DFT results

Calculations on ZnSbAs (space group R3m) with rev-vdW-DF2 yield a total magnetic moment per atom of 0.00 μ_B/atom.
Calculations on a (101)-oriented surface of Mn₂CoAl₂B₂ (space group Cmmm, No. 65) with DFT-r2SCAN yield a work function φ of 4.78 eV.
Calculations on wolframite-type MnMoO₄ (space group P2/c, No. 13) with HSE06, on the structure from r2SCAN+U yield an electronic contribution to the relative permittivity at the HSE06 level of 5.53.
With DFT-r2SCAN, we obtain for LiMn₂Al₈ (space group P2₁/c, No. 14) a total magnetic moment per atom of 0.00 μ_B/atom.
Calculations on Y₆In₂C (space group Fm3̄m, No. 225) with r2SCAN, with independent particles yield an imaginary part of the film's refractive index at 365 nm of 2.00 and a n (film, λ = 365 nm) of 2.24.
With DFT-r2SCAN, we obtain for Co3C (space group Pnma) a total magnetic moment per atom of 0.98 μ_B/atom.
With Meep, on r2SCAN, we obtain for Heusler TbCu₂In a polarization extinction ratio (PER) of the wire grid at 365 nm of 27.3 dB and a transmission of the wire grid at 365 nm of 65 %.
Calculations on MgZn₂Se₃ (space group Cc, No. 9) with r2SCANh yield a calculated lowest direct bandgap of 2.90 eV, a calculated energy gap including spin-orbit interaction of 2.78 eV, a crystal density of 4.55 g/cm3 and a ΔE vs. competing phases of 12 meV per atom.
Calculations on HfGeO₄ (space group I4₁/amd, No. 141) with DFT-HSE06 yield a calculated lowest direct bandgap of 6.26 eV.
Calculations on Y₃Mg₂Zn₉ (space group Immm, No. 71) with r2SCAN+rVV10 yield an E_form of -0.35 eV/atom.
With r2SCAN's bands fitted to HSE06's (with spin-orbit coupling), we obtain for half-Heusler HfPdSn an electronic band gap used (HSE06 hybrid functional, spin-orbit effects included) of 0.57 eV.
Calculations on Cu2AlBSe4 (space group I-4) with DFT-HSE06 yield an E_form of -0.51 eV/atom.